Computed values

ordered Mg₀.₅Zn₀.₅O (space group P3m1), point defect P_{O} (next to 3 Mg and 1 Zn), 1 out of 18; DFT (r2SCAN); net μ_spin per cell: 1 μB; maximum site-projected spin moment: 0.316 μB
Ti₂N₂O (space group Cmc2₁); DFT (r2SCAN); computed largest eigenvalue gap in the neighborhood of the Fermi level: 2.427 eV; computed electronic gap between occupied and empty levels: 2.427 eV